First-principles data

With HSEsol, we obtain for L10 MnPd (P4/mmm, No. 123) (uniaxial strain ∥ [001]: +3%) a calculated bandgap energy of 0.00 eV.

Measurements on ZrAl2 (P63/mmc) find a band gap of 0 eV (a metal, no gap). With WC+SOC, we obtain for hexagonal ZrAl2 (P6/mmm, No. 191) a calculated bandgap energy of 0.00 eV.

Calculations on monoclinic AgGaSTe (Cc, No. 9) with DFT-HSE06 yield a calculated bandgap energy of 1.59 eV.

Calculations on tetragonal Be2CdPbSe4 (I-4, No. 82) with DFT-HSE06 yield a calculated bandgap energy of 1.40 eV.